Calculated properties

At the r²SCAN level, a neutral aluminum vacancy (VAl) (next to 8 Al, 3 Nb and 1 W) in Al12WNb2Ti (Cmm2, orthorhombic) (48-atom cell) shows a mean outward shift of the defect site's first shell of neighbours of -0.024 Å and a largest shift of a host atom of 0.082 Å.

According to r²SCAN, a neutral Pd vacancy in Rh3Pd (I4/mmm) (32-atom cell) has a mean outward shift of the defect site's first shell of neighbours of -0.051 Å and a largest shift of a host atom of 0.053 Å.

According to r²SCAN, a neutral Cu vacancy (12-fold site) in SrCu12 (C2/m) (26-atom cell) has a mean outward shift of the defect site's first shell of neighbours of -0.010 Å and a largest shift of a host atom of 0.219 Å.

According to r²SCAN, a neutral platinum-on-copper antisite (PtCu) in Cu2Pt5Nb (C2/m, monoclinic) (32-atom cell) has a mean outward shift of the defect site's first shell of neighbours of 0.025 Å and a largest shift of a host atom of 0.054 Å.

At the r²SCAN level, a neutral zinc vacancy (VZn) in SnZnAu2Sr (I-4m2, tetragonal) (25-atom cell) shows a mean outward shift of the defect site's first shell of neighbours of 0.129 Å and a largest shift of a host atom of 0.137 Å.

At the r²SCAN level, a neutral titanium vacancy (VTi) (site 2 of 5) in Cu8WTi7 (Amm2, orthorhombic) (32-atom cell) shows a mean outward shift of the defect site's first shell of neighbours of -0.069 Å and a largest shift of a host atom of 0.349 Å.

According to r²SCAN, a neutral bromine vacancy (VBr) in Bi3O4Br (P4/mmm, tetragonal) (32-atom cell) has a mean outward shift of the defect site's first shell of neighbours of 0.007 Å and a largest shift of a host atom of 0.029 Å.

At the r²SCAN level, a neutral gold vacancy (VAu) in AuZr4N3 (P6_3/mmc, hexagonal) (48-atom cell) shows a mean outward shift of the defect site's first shell of neighbours of -0.011 Å and a largest shift of a host atom of 0.055 Å.

According to r²SCAN, a neutral yttrium vacancy (VY) in Ga4ZnPt3Y2 (P-4m2, tetragonal) (30-atom cell) has a mean outward shift of the defect site's first shell of neighbours of -0.010 Å and a largest shift of a host atom of 0.120 Å.

At the r²SCAN level, a neutral fluorine vacancy (VF) in SrFrF3 (Pm-3m, cubic) (35-atom cell) shows a mean outward shift of the defect site's first shell of neighbours of -0.004 Å and a largest shift of a host atom of 0.112 Å.

According to GGA-PBEsol, a neutral Mn vacancy in CeMnSi (P4/nmm) (24-atom cell) has a mean outward shift of the defect site's first shell of neighbours of -0.049 Å and a largest shift of a host atom of 0.064 Å.

According to r²SCAN, a neutral phosphorus vacancy (VP) in Ga3N2P (I-4m2, tetragonal) (30-atom cell) has a mean outward shift of the defect site's first shell of neighbours of -0.259 Å and a largest shift of a host atom of 0.363 Å.

At the r²SCAN level, a neutral phosphorus-on-cobalt antisite (PCo) in dittmarite-type KH2CoPO5 (40-atom cell) shows a mean outward shift of the defect site's first shell of neighbours of 0.131 Å and a largest shift of a host atom of 0.888 Å.

At the r²SCAN level, a neutral niobium vacancy (VNb) (next to 3 Al, 6 Co, 6 Mn and 1 Nb) in AlCo3Mn5Nb3 (P3m1, trigonal) (36-atom cell) (remark: doubtful) shows a mean outward shift of the defect site's first shell of neighbours of -0.015 Å and a largest shift of a host atom of 0.213 Å.

At the r²SCAN level, a neutral Au-on-Zn antisite (next to 8 Au, 1 Ge and 5 Zn) in Au5Zn4Ge (P4/mmm) (40-atom cell) shows a mean outward shift of the defect site's first shell of neighbours of 0.051 Å and a largest shift of a host atom of 0.152 Å.

At the r²SCAN level, a neutral Rb vacancy in RbZnI3 (C2/m) (30-atom cell) shows a mean outward shift of the defect site's first shell of neighbours of 0.066 Å and a largest shift of a host atom of 0.546 Å.

According to r²SCAN, a neutral In vacancy (site 1 of 4) in In4TeS3 (Pm) (32-atom cell) has a mean outward shift of the defect site's first shell of neighbours of 0.092 Å and a largest shift of a host atom of 0.675 Å.

At the r²SCAN level, a neutral selenium vacancy (VSe) in Sc6GeSe2S3 (C2/m, monoclinic) (36-atom cell) shows a mean outward shift of the defect site's first shell of neighbours of -0.002 Å and a largest shift of a host atom of 0.054 Å.

According to r²SCAN, a neutral I-on-As antisite in Cd4AsSe2I (I-42m) (32-atom cell) has a mean outward shift of the defect site's first shell of neighbours of 0.458 Å and a largest shift of a host atom of 0.461 Å.

At the r²SCAN level, a neutral As vacancy (site 5 of 5) in In5GaAs5Sb (Cm) (36-atom cell) shows a mean outward shift of the defect site's first shell of neighbours of -0.193 Å and a largest shift of a host atom of 0.623 Å.

At the GGA-PBEsol level, a neutral nitrogen vacancy (VN) (site 3 of 3) in Al2Ga2N3P (R3m, rhombohedral) (32-atom cell) shows a mean outward shift of the defect site's first shell of neighbours of -0.139 Å and a largest shift of a host atom of 0.779 Å.

According to r²SCAN, a neutral nickel-on-zirconium antisite (NiZr) in InNiZrSe3 (Cmcm, orthorhombic) (36-atom cell) has a mean outward shift of the defect site's first shell of neighbours of -0.162 Å and a largest shift of a host atom of 0.192 Å.

At the r²SCAN level, a neutral Au vacancy (site 2 of 2) in TaAu4 (C2/m) (30-atom cell) shows a mean outward shift of the defect site's first shell of neighbours of -0.071 Å and a largest shift of a host atom of 0.307 Å.

At the r²SCAN level, a neutral Ru vacancy (next to 2 Nb, 5 Ru and 6 Ta) in Ta5NbRu6 (C2/m) (24-atom cell) shows a mean outward shift of the defect site's first shell of neighbours of -0.028 Å and a largest shift of a host atom of 0.148 Å.

According to r²SCAN, a neutral platinum-on-aluminum antisite (PtAl) (next to 6 Al and 6 Cu) in Al3Cu3Pt (R3m, rhombohedral) (28-atom cell) has a mean outward shift of the defect site's first shell of neighbours of 0.032 Å and a largest shift of a host atom of 0.068 Å.

According to r²SCAN, a neutral oxygen vacancy (VO) in AlSr3O4H (I4/mcm, tetragonal) (36-atom cell) has a mean outward shift of the defect site's first shell of neighbours of -0.128 Å and a largest shift of a host atom of 0.158 Å.

At the r²SCAN level, a neutral chlorine-on-bromine antisite (ClBr) (1-fold site) in ZrRb2ClBr5 (I4mm, tetragonal) (36-atom cell) shows a mean outward shift of the defect site's first shell of neighbours of -0.069 Å and a largest shift of a host atom of 0.069 Å.

At the r²SCAN level, a neutral sulfur vacancy (VS) (next to 2 O) in K2S2O5 (P2_1/m, monoclinic) (36-atom cell) shows a mean outward shift of the defect site's first shell of neighbours of -0.693 Å and a largest shift of a host atom of 1.445 Å.

At the GGA-PBEsol level, a neutral zinc vacancy (VZn) (site 1 of 6) in Zn6CdTe7 (R3m, rhombohedral) (42-atom cell) shows a mean outward shift of the defect site's first shell of neighbours of -0.211 Å and a largest shift of a host atom of 0.387 Å.

At the r2SCAN+D3(BJ) level, a neutral tellurium-on-indium antisite (TeIn) in InAuTe2 (Pbcn, orthorhombic) (32-atom cell) shows a mean outward shift of the defect site's first shell of neighbours of 0.201 Å and a largest shift of a host atom of 0.570 Å.

According to r²SCAN, a neutral Co-on-Al antisite (next to 6 Al and 4 Co) in ScCo4Al8 (I4/mmm) (26-atom cell) has a mean outward shift of the defect site's first shell of neighbours of -0.066 Å and a largest shift of a host atom of 0.189 Å.

At the r²SCAN level, a neutral indium vacancy (VIn) in AlIn2Sc5 (I4/mmm, tetragonal) (32-atom cell) shows a mean outward shift of the defect site's first shell of neighbours of -0.009 Å and a largest shift of a host atom of 0.062 Å.